First-principles data

compound & symmetry & theory & computed band gap [eV] \\
\hline
Co2Se2BrCl & P-1 & SCAN+rVV10 & 1.3 \\